First-principles data

At the r2SCAN level, Sc12Fe6Sn (#204) shows a net magnetic moment of 0.4 μB per atom.

At the r2SCAN level, a (100)-oriented half-Heusler ZrRhBi surface (top layer a half layer of Rh, then ZrBi) shows a filled surface states above valence top of 0.55 eV, an empty surface states below conduction bottom of 0.42 eV and a tensile surface stress averaged over directions of 1.0 N/m.

At the HSE06 level, N on O's site next to Na on Zn's site in wurtzite ZnO (P63mc) (remark: N_O–Na_Zn(+4) may not be converged; the host may rearrange around N_O(+3); a level of Na_Zn may be missing) shows a binding energy (positive if they attract) (N_O(+3) + Na_Zn(-1) + 2 h⁺ → N_O–Na_Zn(+4)) of 3.14 eV.

At the HSE06 level, HgGeBr4 (#12) shows a calculated layer band gap of 2.57 eV.

At the r2SCAN level, a (111)-oriented Nb3Al2N surface (#213) (top layer Nb (out of Nb3N), then Al and, on the other side, top layer Nb2N (out of Nb3N), then Al) shows a mean surface energy of 2.31 J/m² and a mean tensile surface stress averaged over directions of 2.0 N/m.

According to HSE06, a (010)-oriented rubidium diuranate surface (#14) (top layer 2 O, then RbUO, from the bulk band edges) has an electron affinity of 1.6 eV.

At the r2SCAN+rVV10 level, the neutral point defect V_{Ag} in chalcopyrite silver indium telluride (Ag-rich limit) shows a formation energy of 0.4 eV.

At the r2SCAN+U level, the (110) surface of GeV2O4F2 (Pnma) (ending in O over V, from the bulk band edges) shows an electron affinity of 4.0 eV.